{"formula": "Sc2TaNbO8", "sg": "P2, No. 3", "case": "neutral O monovacancy (site 4 of 4), 24-atom simulation cell, with respect to the elemental phases", "xc": "MACE-MPA-0 (machine-learned potential)", "formation enthalpy [eV]": 6.31}
{"formula": "W3MoS3Se5", "sg": "P3m1, No. 156", "case": "neutral S monovacancy (site 2 of 3), 36-atom simulation cell, with respect to the elemental phases", "xc": "SevenNet-l3i5+D3(BJ) (machine-learned potential)", "formation enthalpy [eV]": 3.38}
{"formula": "Cs2LiCrI6", "sg": "P-3m1, No. 164", "case": "neutral O interstitial defect, 30-atom simulation cell, with respect to the elemental phases", "xc": "DFT-PBEsol", "formation enthalpy [eV]": 1.87}
{"formula": "ScCu5Sn2", "sg": "P4/mmm, No. 123", "case": "neutral Sn monovacancy (12-fold site), 32-atom simulation cell, with respect to the elemental phases", "xc": "hybrid DFT (HSE06)", "remark": "doubtful: it includes the strain energy of another functional's geometry", "formation enthalpy [eV]": 2.43}
{"formula": "Y4ZnGa3", "sg": "Pmm2", "case": "neutral Ga vacancy (site 1 of 3), 32-atom cell, from the pure elements", "xc": "hybrid DFT (HSE06)", "remark": "doubtful: it includes the strain energy of another functional's geometry", "formation enthalpy [eV]": 2.48}
{"formula": "HfTiAsP", "sg": "P63mc", "case": "neutral Ti interstitial, 32-atom cell, from the pure elements", "xc": "r2SCAN+rVV10", "remark": "doubtful: it includes the strain energy of another functional's geometry", "formation enthalpy [eV]": 1.94}
{"formula": "V4C2Si", "sg": "Cmcm", "case": "neutral V vacancy (3-fold site), 42-atom cell, from the pure elements", "xc": "MACE-MPA-0 (machine-learned potential)", "formation enthalpy [eV]": 3.16}
{"formula": "ScGaAlN3", "sg": "Cmc2_1, No. 36", "case": "neutral H interstitial defect, 24-atom simulation cell, with respect to the elemental phases", "xc": "TPSS", "remark": "doubtful: it includes the strain energy of another functional's geometry", "formation enthalpy [eV]": 1.88}
{"formula": "HfRu2In", "sg": "P4/mmm, No. 123", "case": "neutral Hf monovacancy, 32-atom simulation cell, with respect to the elemental phases", "xc": "DFT-PBEsol", "formation enthalpy [eV]": 5.40}
{"formula": "HfNbCN", "sg": "P3m1, No. 156", "case": "neutral C monovacancy (next to 6 Nb), 32-atom simulation cell, with respect to the elemental phases", "xc": "MACE-MPA-0 (machine-learned potential)", "formation enthalpy [eV]": 0.15}
{"formula": "TiNiZnIn", "sg": "F-43m", "case": "neutral Ti-on-Ni antisite, 32-atom cell, from the pure elements", "xc": "SevenNet-0 (machine-learned potential)", "formation enthalpy [eV]": 0.52}
{"formula": "Zr5Ga2Sb", "sg": "Fmmm, No. 69", "case": "neutral Zr-on-Ga antisite, 32-atom simulation cell, with respect to the elemental phases", "xc": "hybrid DFT (HSE06)", "remark": "doubtful: it includes the strain energy of another functional's geometry", "formation enthalpy [eV]": 2.15}
{"formula": "CaYAgAl", "sg": "F-43m, No. 216", "case": "neutral Al-on-Ag antisite, 32-atom simulation cell, with respect to the elemental phases", "xc": "DFT-PBEsol", "formation enthalpy [eV]": -0.15}
{"formula": "SnGeTe2", "sg": "Pm, No. 6", "case": "neutral Ge-on-Sn antisite (site 2 of 2), 32-atom simulation cell, with respect to the elemental phases", "xc": "DFT-PBEsol", "formation enthalpy [eV]": 0.36}
{"formula": "ZrAuCu4", "sg": "F-43m, No. 216", "case": "neutral Cu monovacancy, 24-atom simulation cell, with respect to the elemental phases", "xc": "hybrid DFT (HSE06)", "remark": "doubtful: it includes the strain energy of another functional's geometry", "formation enthalpy [eV]": 0.83}
{"formula": "Ti5Pt4NiGe5", "sg": "Cm", "case": "neutral Ti vacancy (site 1 of 5), 45-atom cell, from the pure elements", "xc": "r2SCAN+rVV10", "formation enthalpy [eV]": 4.37}
{"formula": "Pd12AuSn3", "sg": "P4/mmm", "case": "neutral Sn vacancy (site 1 of 2), 32-atom cell, from the pure elements", "xc": "DFT (r2SCAN)", "formation enthalpy [eV]": 3.25}
{"formula": "Ga2B5P6Sb", "sg": "R3m, No. 160", "case": "neutral Sb-on-Ga antisite (3-fold site), 42-atom simulation cell, with respect to the elemental phases", "xc": "hybrid DFT (HSE06)", "remark": "doubtful: it includes the strain energy of another functional's geometry", "formation enthalpy [eV]": 3.29}
{"formula": "Cd5ZnS5Te", "sg": "P3m1, No. 156", "case": "neutral Zn interstitial, 36-atom simulation cell, with respect to the elemental phases", "xc": "DFT (LDA)", "remark": "doubtful: it includes the strain energy of another functional's geometry", "formation enthalpy [eV]": 1.37}
{"formula": "Pb7S4Se3", "sg": "C2/m", "case": "neutral S-on-Se antisite (site 1 of 2), 42-atom cell, from the pure elements", "xc": "r2SCAN+rVV10", "formation enthalpy [eV]": -0.10}
{"formula": "Fe2CoPt9", "sg": "P4/mmm, No. 123", "case": "neutral Co monovacancy, 48-atom simulation cell, with respect to the elemental phases", "xc": "MACE-MPA-0 (machine-learned potential)", "remark": "not the ground state", "formation enthalpy [eV]": 0.70}
{"formula": "Sc5ZrP6", "sg": "C2/m, No. 12", "case": "neutral Zr-on-Sc antisite (site 2 of 3), 36-atom simulation cell, with respect to the elemental phases", "xc": "DFT-PBEsol", "formation enthalpy [eV]": 0.08}
{"formula": "Nb2Mn3Ge", "sg": "R-3m, No. 166", "case": "neutral Ge-on-Nb antisite, 24-atom simulation cell, with respect to the elemental phases", "xc": "revTPSS", "remark": "doubtful: it includes the strain energy of another functional's geometry", "formation enthalpy [eV]": 0.92}
{"formula": "BaMgAg", "sg": "I4/mmm, No. 139", "case": "neutral Ag monovacancy, 30-atom simulation cell, with respect to the elemental phases", "xc": "hybrid DFT (HSE06)", "remark": "doubtful: it includes the strain energy of another functional's geometry", "formation enthalpy [eV]": 0.84}